PBEsol on HSE06 geometries gives Mg on Hf's site next to Ti on Hf's site in HfZrO4 [Pc] (polar orthorhombic phase, Hf and Zr in alternate (001) planes, charge -1, spin 1/2, about C1 symmetry, nucleus: Ti with 7 O at 1.78 to 2.57 Å, part of the defect, 3.8 Å from the atom with the most spin) (remark: transition-metal guests' couplings missed their lab check; this charge is never the stable one) a ⁴⁷Ti Fermi contact term a_iso of 0.57 MHz and an axial component of the ⁴⁷Ti hyperfine tensor, (A∥ − a_iso)/2 of -0.02 MHz.
PBEsol + harmonic transition-state theory on rescaled r2SCAN geometries and vibrations predicts that interstitial Br diffusion in NiSi [Pnma] (at rest Br takes a site of Si and pushes that atom out, in the slowest direction, along [001]) (remark: not checked against measurements; the small cell strains the interstitial, raising its energy; the small cell strains the saddle, raising its energy; one saddle of the network is mostly a move of host atoms, with an assumed prefactor; most of the impurity would be trapped at vacancies, so a measured diffusivity would be lower; reaching this path from the most stable site may cost more) has a log₁₀ D (D in m²/s) at 100 °C of -36.9, a log₁₀ D (D in m²/s) at 400 °C of -23.5, a log₁₀ D (D in m²/s) at 800 °C of -17.3, an Arrhenius activation energy Ea of diffusion at 400 °C of 2.23 eV and a log₁₀[D₀/(m² s⁻¹)] at 400 °C of -6.7.
r2SCAN+rVV10 gives the band of the Si-O stretch of OH bonded to Si (the lower in wavenumber of 2 such; 3 modes per cell) at the reacting site after the step Ge-O-H* + HfCl4 → Ge-O-HfCl3* + HCl (earlier: GeCl4 binds at O-H and loses Cl as HCl, then H2O replaces the grafted group's Cl with OH, releasing HCl (three times)) on hydroxylated α-cristobalite SiO2(101) (single silanols, 4.9 OH/nm²) (1.6 nm² cell) (remark: not checked against measurements; the product may have lower forms) a per-cell infrared absorption intensity for light polarized normal to the surface of 230 km/mol.
r2SCAN on HSE06 geometries predicts that a complex of Sc at the Hf position and Y at the Hf position in monoclinic HfO2 [P21/c] (charge -1, spin 1/2, about C1 symmetry, nucleus: Y with 7 O at 2.18 to 2.37 Å, part of the defect, 3.63 Å from the atom with the most spin) (remark: this charge is never the stable one) has a site spin magnetisation (Voronoi-cell integration) of -0.001 electrons.